{"compound": "CuAgCd", "space_group": "Imma", "system": "under biaxial strain of +2% in the (010) plane", "method": "DFT-PBEsol", "cell parameter a [Å]": 5.057, "lattice parameter b [Å]": 5.393, "lattice parameter c [Å]": 7.311, "mass per unit volume [g cm⁻³]": 9.454, "average distance from each atom to its closest neighbor [Å]": 2.703, "shortest Cd–X distance (X in the first shell) [Å]": 2.981}
{"compound": "ordered Sn₀.₂₅Si₀.₇₅O₂", "space_group": "P-4m2", "method": "HSE06@PBE", "theoretical VBM–CBM gap [eV]": 5.5}
{"compound": "TiZrBa₂O₆", "space_group": "P4/mmm", "system": "(100) biaxial strain, ε_∥ = +3%, ε_⊥ = 0", "method": "DFT (LDA)", "remark": "doubtful", "directionally averaged hole effective mass (harmonic mean) [m₀]": 1.270}
{"compound": "ordered Ta₀.₃₇₅Nb₀.₆₂₅N", "space_group": "P3m1", "system": "(0001) biaxial strain, ε_∥ = +3%, ε_⊥ = 0", "method": "DFT-PBEsol", "D(E) averaged from about 0.4 eV below to about 0.4 eV above E_F [states/eV per atom]": 0.122, "energy relative to the unstrained structure [meV atom⁻¹]": 46.65, "⟨σ_∥⟩ (tension positive) [GPa]": 22.09}